Simulation summary

DFT-r2SCAN run on tetragonal O4TaTc (I41md, tetragonal) finished: largest altermagnetic splitting = 0.46 eV, mean altermagnetic splitting = 0.161 eV, lead of the best altermagnetic order over the best other = 41.7 meV per magnetic atom
r²SCAN+U run on V4O5 (P41) finished: largest altermagnetic splitting = 0.19 eV, mean altermagnetic splitting = 0.037 eV, lead of the best altermagnetic order over the best other = 0.0 meV per magnetic atom
r²SCAN+U run on monoclinic Fe2O5V (C2/c, monoclinic) finished: largest altermagnetic splitting = 0.45 eV, mean altermagnetic splitting = 0.162 eV, lead of the best altermagnetic order over the best other = 19.5 meV per magnetic atom
r²SCAN+U run on tetragonal F6Ni2Pt (P42/mnm, tetragonal) finished: largest altermagnetic splitting = 0.21 eV, mean altermagnetic splitting = 0.048 eV, lead of the best altermagnetic order over the best other = 3.5 meV per magnetic atom